crystal & symmetry & method & result \\
\hline
Ag3NbSe4 & #215 & PBEsol & volume 28.1 Å³/atom \\
YAu2AgGa2 & #164 & PBEsol & stiffness matrix element C33 109.2 GPa; stiffness matrix element C44 31.40 GPa; free-carrier plasma energy averaged over all directions 5.900 eV; ωp (basal plane) 5.920 eV; ħω_p,c 5.862 eV; orientation-averaged ρλ product 11.10 10⁻¹⁶ Ω m² \\